Al2IBr in C2/m was studied in rVV10, where its average distance from the Al site to the atoms in its nearest-neighbour shell equals 2.576 Å.
AlNH2 in Cm was studied in rev-vdW-DF2, where its average distance from the Al site to the atoms in its nearest-neighbour shell equals 1.618 Å.
Within DFT-r2SCAN, Al4PN2Sb in Pm is found to have an average distance from the Al site to the atoms in its nearest-neighbour shell of 1.934 Å.
Na2Al2OSe3 in C2 was studied in DFT-r2SCAN, where its average distance from the Al site to the atoms in its nearest-neighbour shell equals 1.759 Å.
ZnInAl3 in Cm was studied in DFT-PBEsol, where its average distance from the Al site to the atoms in its nearest-neighbour shell equals 2.721 Å.
LuScAl4S8 in C2/m was studied in DFT-PBEsol, where its average distance from the Al site to the atoms in its nearest-neighbour shell equals 2.403 Å.
Al4SnO8 (aluminum tin oxide) in C2/m was studied in DFT-r2SCAN, where its average distance from the Al site to the atoms in its nearest-neighbour shell equals 1.871 Å.